crystal  symmetry  functional  remark  top zone-centre optical mode [cm^-1]
LaAu2ZnAl  I-4m2  PET-OMAD-S (machine-learned potential)  without LO-TO splitting  240
Zr₂Ge  P4/nmm  PET-MAD-S 1.6 (machine-learned potential)  without LO-TO splitting  257
LaIn₆  P4/nbm  PBEsol  without LO-TO splitting  190
Hf₂ZrNbN₄  P6̄m2  PET-MAD-S 1.6 (machine-learned potential)  without LO-TO splitting  660
FrGaP  Immm  PET-MAD-S 1.6 (machine-learned potential)  without LO-TO splitting  345
Y₅PtS₄  I4/mmm  PBEsol  without LO-TO splitting  302
KFeAs  P4/nmm  MACE-MPA-0 (machine-learned potential)  without LO-TO splitting  239
Hf₃Ir₂RhAl₃  P6̄2m  PBEsol  without LO-TO splitting  334
Ti3VCo4  P4/mmm  PBEsol  without LO-TO splitting  328
LaIrSbO  P4/nmm  PBEsol  without LO-TO splitting  379
CaZnP  C2/m  PBEsol  without LO-TO splitting  290
SrOsO₃  C2/m  PBEsol  without LO-TO splitting  770
AgInSn₂  P4/mmm  MACE-MPA-0 (machine-learned potential)  without LO-TO splitting  104
Nb₂IrPdSi₂  Pmc2₁  PBEsol  without LO-TO splitting  425
MnFe₂Ni  P3m1  MACE-MPA-0 (machine-learned potential)  without LO-TO splitting  233
TaIr₈  I4/mmm  SevenNet-l3i5 (machine-learned potential)  without LO-TO splitting  189
HfTi₄MoN₆  C2/m  PBEsol  without LO-TO splitting  671
VFe₂Pt₃  P4/mmm  PET-OMat-S (machine-learned potential)  without LO-TO splitting  272
PdZnIn₄  P4/mmm  PET-OMat-S (machine-learned potential)  without LO-TO splitting  153
ScAgCuIn  F4̄3m  PET-MAD-S 1.6 (machine-learned potential)  without LO-TO splitting  200
CoPt₂Cu₄  Immm  MACE-MPA-0 (machine-learned potential)  without LO-TO splitting  216
AuCu₃Sn₂Bi₂  P3m1  PBEsol  without LO-TO splitting  227
NaCd₂InS₄  I4̄2m  PET-OMAD-S (machine-learned potential)  without LO-TO splitting  311
ZrSnS₄  Cm  rVV10  without LO-TO splitting  326
Ta₆Al₇  R3̄m  EAM (force field)  without LO-TO splitting  415
Ba₄SiCl₄  C2/m  PBEsol  without LO-TO splitting  235
CsKSiH6  F-43m  PBEsol  without LO-TO splitting  1742
YCo4Sn2Ge4  I-42m  PBEsol  without LO-TO splitting  328
YFe4As2  P42/mnm  MACE-MPA-0 (machine-learned potential)  without LO-TO splitting  227
Ag₈Ga  I4/mmm  SevenNet-l3i5 (machine-learned potential)  without LO-TO splitting  133
Ca2PdIn  P4/mmm  PBEsol  without LO-TO splitting  213
Y4AsTe3  I4/mmm  PET-OMat-S (machine-learned potential)  without LO-TO splitting  212